Computed values

| Formula | Space group | Case | Functional | Remark | Result |
|---|---|---|---|---|---|
| titanium-doped HfO2 in the polar Pca2_1 phase, Ti on 12.5% of cation sites | - | ε = -2% (biaxial), (001) film, Hf28Ti4O64 SQS supercell, uniform P reversal, spacer and polar layers trading places | r2SCAN meta-GGA | the same calculation in r2SCAN+rVV10 missed its lab check; real films switch at far lower fields | intrinsic coercive field from the path's steepest slope (forward) 18.3 MV/cm; intrinsic coercive field from the path's steepest slope (backward) 17.0 MV/cm |
| amorphous multicomponent oxide with In, Ga and Zn cations in a mole ratio of 1:3:2 | - | Ga atom (bonded to 5 O; to 4 O without the defect; 2.37 Å from the defect) at interstitial H (charge +1; as a hydroxyl; nearest metals Ga at 2.4 Å, Zn at 2.6 Å, In at 3.0 Å, Ga at 3.1 Å and Zn at 3.3 Å) | HSE06 on r2SCAN geometries | such values missed their lab check; a learned potential made the glass; the sign means little, as η is near 1 | quadrupole coupling C_Q of ⁷¹Ga 13.7 MHz |
| dinickel silicide | Pnma | free-standing (010) nanofilm (thickness 0.92 nm), 5-layer slab | r2SCAN meta-GGA | not checked against measurements | excess energy over the bulk crystal (0 K) 0.316 eV/atom; excess energy per nominal surface area (0 K) 2.19 J/m² |
| silicon | Fd-3m | bismuth impurity on silicon site at an intrinsic (vacancy-type) Frank partial dislocation, Burgers vector 1/3⟨111⟩, line along ⟨110⟩, fault plane (111), core structure: 5/7 ring, with every atom fourfold, one defect per 15.4 Å of line | r2SCAN meta-GGA | this method missed its lab check | binding energy to the dislocation (positive if they attract, Fermi level 0.15 eV above the valence band) 0.76 eV; binding energy to the dislocation (positive if they attract, Fermi level 0.54 eV above the valence band) 0.82 eV |
| hydroxylated (0001) surface of α-Al2O3 at a bridging OH coverage of 15.3 nm⁻² | - | band of the antisymmetric deformation of CH3 bonded to Si (6 modes per cell) at the reacting site before the step O-SiMe3* + Al2Me6 → O-Al2Me5* + SiMe4 (earlier: SiMe3(NMe2) binds at O-H and loses NMe2 as HNMe2), A_cell = 1.4 nm² | GGA-PBEsol | not checked against measurements | infrared intensity (per cell, field normal to the surface) 11 km/mol |
| monoclinic ZrO2 | P21/c | Nb on Zr's site next to a vacancy of O, charge -2, spin 1/2, on the O site with 4 Zr at a mean 2.21 Å, about C1 symmetry, nucleus: Zr with 6 O at 2.02 to 2.35 Å, 3.13 Å from the atom with the most spin | HSE06 hybrid DFT | hardly checked against measurements for such a metal; the isotropic part is numerically unsure by about 3 MHz; the isotropic part lacks core polarization | isotropic ⁹¹Zr hyperfine coupling a 8.22 MHz |
| gaseous AsO | - | name: arsenic monoxide | binary-encounter-Bethe (BEB) theory on G0W0 levels//ωB97X-D3(BJ) | not checked against measurements | electron energy at the peak of the ionization cross section 72 eV |
| splitting of adsorbed SiH3Cl into adsorbed SiH2Cl and one hydrogen adatom on Si-terminated NbSi2(10-12) with silicon predeposited at an areal density of 13.7 atoms/nm² | - | lateral cell area: 1.53 nm² | harmonic transition-state theory on rev-vdW-DF2 | this method missed its lab check on clean surfaces' barriers; the surface itself rearranges; the layer has a lower arrangement that the search missed | log10 of the backward rate constant in s⁻¹ (300 °C, per site at unit coverages) 1.2 |